Computed values

We ran r2SCAN on GaP containing 10^18.95 Be atoms/cm³, grown at 1000 °C and anion richness 0.45 (0 = anion-poor, 1 = anion-rich) and found that its log10 of the p-type carrier density in 1/cm³ is 18.95, its acceptor ionization energy EA is 0.0392 eV, its log10 of the compensating charge density in cm⁻³ is 12.52 and its chemical-potential supersaturation is -0.700 eV. When vacancy-ordered double perovskite K2SnCl6 [Fm-3m, #225] is calculated with r2SCAN+rVV10, the ΔHf is -1.79 eV per atom. As measured, K2SnCl6 (Fm-3m) has a formation enthalpy of -1.748 eV/atom (single crystal, 298 K).